Calculated properties

## MgNi2Sn (Fm-3m), dilute Au solute
r2SCAN meta-GGA results
remark: it replaces Sn
solution energy at the solubility limit: 0.74 eV
solute misfit volume: -2.7 Å³ per solute atom

## D019 Fe3Sn, dilute limit of Ni doping
r2SCAN meta-GGA results
remark: it replaces Fe
solution energy at the solubility limit: 0.30 eV
solute misfit volume: -1.7 Å³ per solute atom
impurity moment μ_imp: 0.4 μ_B

## L10 NiCu (P4/mmm), dilute Ta solute
r2SCAN meta-GGA results
remark: it replaces Cu
solution energy at the solubility limit: -0.16 eV
solute misfit volume: 6.0 Å³ per solute atom

## tetragonal Zr4CuP (zirconium copper phosphide) (P4/mcc, no. 124), dilute limit of Al doping
r2SCAN meta-GGA results
remark: it replaces P
solution energy at the solubility limit: -0.49 eV
solute misfit volume: 7.6 Å³ per solute atom